DFT results

When Y2ScIn3N6 (Pm) is calculated with DFT (PBE), the mean separation ⟨d⟩ between scandium and its 5 closest neighbors is 2.253 angstrom and the mean separation ⟨d⟩ between indium and its 5 closest neighbors is 2.299 angstrom.